## unmodified HfO2(-111) in the monoclinic phase, ordered monolayer of the amine C6H7N (R-NH2 → RNH2*, R = phenyl), coverage 2.29 molecules nm⁻², 1 per surface cell
optB88-vdW on rev-vdW-DF2 geometries results
remark: this kind of calculation missed its lab check; such changes were mostly too negative
work function change upon coating (vacuum level shift, no band bending): -1.24 eV

## bimolecular oxidative-addition reaction between PtCl2(CO)(g) and H2O(g) producing PtH(OH)Cl2(CO)(g)
ωB97X-D3(BJ) results
change in entropy from reactants to products at 298 K and 1 bar: -146.5 J/(mol K)
zero-point energy correction to the reaction enthalpy: 4.3 kJ/mol

## interstitially incorporated Bi in amorphous Si3N4, q = +1 e, averaged over the simulation cells
DFT-r2SCAN results
remark: a learned potential made the glass; the guest binds to a flaw of the glass in some cells
Bader charge of Bi at the start of migration: 1.43 e
total magnetization at the starting point of the migration path: 0 μB
shortest interatomic distance to Bi in the initial state of migration: 2.29 Å
host strain energy at the start of the migration path: 4.11 eV

## non-crystalline SiO2, reaction Si-O + HF → Si-F + H-O of one molecule with one Si-O bond, at the saddle point, for one site chosen for a low-lying TS (bond length 1.62 Å, attacked Si neighbors: 4 O, leaving O neighbors: 2 Si, Si–O–Si angle: 128°)
r2SCAN+rVV10 results
remark: a learned potential made the glass; the highest of 2 saddles
wavenumber of the imaginary mode with the remaining glass immobilised: 603 cm-1
d(Si–O) between the attacked and leaving atoms: 1.75 Å
Si···F separation of the attacked centre and the guest molecule's F: 1.90 Å
distance between the F of the molecule and the transferred H: 1.22 Å
O(leaving)–H(transferred) distance: 1.16 Å

## scission of surface-bound CHCHC into surface-bound CHC and CH on Ru(10-11)
rev-vdW-DF2 results
remark: not checked against measurements
reaction energy for separately adsorbed reactants and products: -0.67 eV

## gas-phase Ru(CO)(N2) fragmentation yielding Ru(CO) and N2
B2GP-PLYP-D3(BJ)//ωB97X-D3(BJ) results
remark: not checked against measurements
bond cleavage energy at 0 K: 0.92 eV

## tetragonal WSi2 (I4/mmm, tetragonal), free-standing (110) nanofilm (thickness 0.23 nm), 1-atomic-layer slab, [1-10] transport direction, 300 K
PBEsol on rescaled r2SCAN geometries results
remark: not checked against measurements
G_ball/W (ΔEF = -0.2 eV): 4.62 G₀/nm
G_ball/W (ΔEF = -0.1 eV): 4.96 G₀/nm
G_ball/W (ΔEF = +0.1 eV): 5.07 G₀/nm
G_ball/W (ΔEF = +0.2 eV): 4.87 G₀/nm

## bare cubic TaN(100), distorted, reaction Ru(dmpd)2 → C14H21Ru* + H* (by C-H scission, on the surface's metal atoms; Ru(dmpd)2 = bis(2,4-dimethylpentadienyl)ruthenium), simulation cell cross-section 1.54 nm²
RPBE//r2SCAN+rVV10 results
remark: r2SCAN+rVV10 missed its lab check on barriers; includes a rearrangement of the surface; its electronic state is in doubt; other bonds change too; the adsorbed molecule has a nearly broken bond; the ideal slab's distortion is peculiar to this cell
activation energy Ea referenced to the adsorbed state: 0.33 eV

## NiF2(110), reaction Ni* + F* + HCl(g) → NiCl* + HF(g) at a top Ni atom (originally bonded to 5 F), 1.20 nm^2 surface supercell
r2SCAN+rVV10 results
remark: not checked against measurements; a state may be metastable
reaction energy for uptake of the ligand: 0.00 eV

## one N atom on free-standing pristine hexagonal bilayer SiO2, where it lands
rev-vdW-DF2 on r2SCAN+rVV10 geometries results
total magnetization: 3 μB

## clean Si(001)-2×1, strained by −1.5% in its plane, reaction Ge (second layer) + Si (top layer) → Ge (top layer) + Si (second layer) (direct exchange between the top two layers; the two bonded atoms swap places directly, with no adatom or vacancy to help), 2.29 nm² cell
transition-state theory on RPBE//r2SCAN+rVV10 results
remark: not checked against measurements; a bare dimer is flat rather than buckled in some state
decadic logarithm of the kinetic constant for passing over the barrier, k in s⁻¹, at 400 °C: 3.8
decadic logarithm of the kinetic constant for passing over the barrier, k in s⁻¹, at 600 °C: 6.0
decadic logarithm of the kinetic constant for passing over the barrier, k in s⁻¹, at 800 °C: 7.4
decadic logarithm of the kinetic constant for passing over the barrier, k in s⁻¹, at 1000 °C: 8.3

## e + ClF2 → F + ClF+ + 2e (dissociative ionization, gas phase)
CCSD(T)//ωB97X-D3(BJ) results
remark: not checked against measurements
0 K thermochemical limit for the reaction: 13.18 eV

## Heusler LiPd2Ge (Fm-3m), r2SCAN structure
PBEsol + Boltzmann transport with a constant relaxation time results
remark: the same calculation in r2SCAN missed its lab check on Hall coefficients for a constant mean free path; the lattice has imaginary phonons at 295 K in one or more functionals
normal Hall coefficient at 295 K (low field, negative for n-type conduction): 0.308 ×10⁻¹⁰ m³/C

## SiH2Br* → SiHBr* + H* on the Si-terminated Mo3Si(110) surface
rev-vdW-DF2 results
remark: this method missed its lab check
activation energy from the adsorbed reactant: 0.37 eV

## interstitially incorporated Na in amorphous Al3O3N, EF at midgap
HSE06 on r2SCAN geometries results
remark: not checked against measurements; a learned potential made the glass
most stable charge state: 1 e

## gas-phase dissociation SiMe3(NC4H8) → SiMe3 + NC4H8, ligand: pyrrolidino
B2GP-PLYP-D3(BJ)//ωB97X-D3(BJ) results
remark: not checked against measurements
bond cleavage energy at 0 K: 4.05 eV

## thermal ALD of iridium films on Ir(111) from IrCl3, with B2H6 as the second reactant, doses: 10 Pa for 2 s then 100 Pa for 10 s, with 5 s purges
a mean-field microkinetic model on rev-vdW-DF2 (worse than guessing on published processes) results
remark: this model missed its lab check; saturation is unsure, as dense layers rebuild the surface; self-limited growth; growth may be false, as a reactant would probably just condense
net Ir growth per cycle at 100 °C: 0.46 atoms/nm²
net Ir growth per cycle at 200 °C: 24 atoms/nm²

## reaction RuO(OH)(g) + e⁻ → RuO(g) + OH⁺(g) + 2e⁻
PBE0-D3(BJ)//ωB97X-D3(BJ) results
remark: not checked against measurements; a ground state's spin is unsure
0 K thermochemical limit for the reaction: 16.50 eV

## breaking of the Ge-O bond in a cluster model of GeO2, Ge(OH)2F-OGe(OH)3, on reaction with H3PO4 in the aqueous phase, 3 added explicit waters, c(etchant) = 1 mol/L, along the associative path
ωB97M-V/C-PCM//B3LYP-D4 results
remark: this method missed its lab check; the change with temperature is unreliable
log10 of the reaction rate per bond in 1/s from the Eyring equation at 80 °C with 1 M etchant: 4.1
log10 of the reaction rate per bond in 1/s from the Eyring equation at 160 °C with 1 M etchant: 3.5

## hexagonal ZrB2 (P6/mmm, hexagonal), AlB2-type crystal, [11-2-3] shear loading on (11-22), cell otherwise free to relax
RPBE results
remark: past the first instability in r2SCAN
Cauchy shear stress at 21% shear strain: 32.9 GPa
Cauchy shear stress at 24.5% shear strain: 37.0 GPa
Cauchy shear stress at 28% shear strain: 40.4 GPa
Cauchy shear stress at 31.5% shear strain: 42.7 GPa
Cauchy shear stress at 35% shear strain: 43.4 GPa
Cauchy shear stress at 38.5% shear strain: 41.9 GPa

## polar o-phase (Pca21) ZrO2 (001) film with 6 layers of metal ions and vacuum on both sides, polar axis [001], 1×2 slab with 2 OH⁻ added to the positively poled face and 2 H⁺ to the negatively poled face, 1 Zr replaced by Sr and 1 O removed per 53 Å² cell, Sr in the outermost cation layer of the negatively poled face
PBEsol on r2SCAN+rVV10 geometries results
remark: not checked against measurements; sensitive to the arrangement of H
doping-induced change in the vacuum level difference (positive polar surface minus negative polar surface): -0.73 eV

## H at an interstitial site in a-InGaZnO4, site average
HSE06 (relaxed in HSE06) results
remark: a learned potential made the glass; probably too shallow; leaves out levels buried in the valence band, so may be too shallow
occupied Kohn–Sham level of H with respect to the conduction-band bottom at charge -1: -2.08 eV

## bare W(110) versus amorphous Si3N4 with 4.3 NH2 and 4.3 NH per nm², initial uptake of MoCl5 after the inhibitor isopropanol (100 Pa; a full layer wherever it stays), precursor pressure at the surface 10 Pa
transition-state theory on rev-vdW-DF2//r2SCAN+rVV10 (no better than guessing on published processes) results
remark: this method missed its lab check on sticking probabilities; first steps on ideal surfaces, not a film's selectivity; one patch of a glass that a learned potential made; the limits are for a further step that takes 1 s or no time; the slab has a lower form; this approach missed its lab check on selectivity; uptake on Si3N4 is rough; uptake on W(110) is rough
lower limit of log10 r_uptake(W(110)) − log10 r_uptake(Si3N4) at 550 °C: 0.4
upper limit of the common logarithm of the uptake rate on W(110) divided by that on Si3N4, 550 °C: 1.4

## rock salt Al0.75Sc0.25N with Zn on 12.5% of the cation sites and compensating vacancies on 4.17% of the N sites, stress-free, one quasi-random Al30Sc12Zn6N46 cell
DFT-r2SCAN results
remark: the same calculation in r2SCAN+rVV10 missed its lab check
total energy difference with respect to the wurtzite phase: 154.1 meV per formula unit